Computed values

Within r²SCAN, rhombohedral Zr<sub>4</sub>C<sub>3</sub>P [R-3m] is found to have a bulk elastic modulus of 201 GPa.